Formula  Case  Theory  Hirshfeld charge on the reacting H atom in the transition state [e]  Vacuum-referenced highest occupied level of the reacted slab once any volatile product has desorbed [eV]  Lowest unoccupied energy level of the product slab with respect to vacuum, without any gaseous by-product [eV]  Reaction-induced change in the cell's outward surface dipole, with any gaseous byproduct removed, relative to the surface before the step [e Å]
NH2/NH-terminated β-Si3N4(0001) (6.0 and 6.0 nm⁻², respectively)  reaction N-Zr(C5H5)(NH2)(NMe2)* + NH3 → N-Zr(C5H5)(NH2)2* + HNMe2 (co-reactant's ligand exchange; following N-H* + ZrCp(NMe2)3 → N-Zr(C5H5)(NMe2)2* + HNMe2 and then N-Zr(C5H5)(NMe2)2* + NH3 → N-Zr(C5H5)(NH2)(NMe2)* + HNMe2; the grafted Zr is bonded to one NH of the surface), lateral cell size 1.50 nm²  r2SCAN+rVV10  0.05  -4.44  -1.12  0.02